GGA-PBEsol predicts that bcc Mo Σ5 (310)[001] symmetrical tilt grain boundary with Hf impurity (one segregated atom for every 0.78 nm² of boundary) (remark: the same calculation in r2SCAN missed its lab check) has an impurity segregation energy from substitutional solution in bulk molybdenum, energetically most favourable site (negative if bound) of -0.31 eV.